Computed values

formula, symmetry, case, method, result
Ti₂Mg₂SrO₇, Imm2, "ε = -3% along [100], all other strain components zero", hybrid DFT (HSE06), computed direct band gap 4.660 eV
Ti3MoIr2, Cmmm, -, hybrid DFT (HSE06), atomic volume 14.8 Å3/atom
YZr2N3, I4/mmm, +1% biaxial strain in the (001) plane, DFT (r2SCAN), strain perpendicular to the (001) plane -0.447 %
MgZnSe2, P-4m2, -, QSGW, computed direct band gap 3.753 eV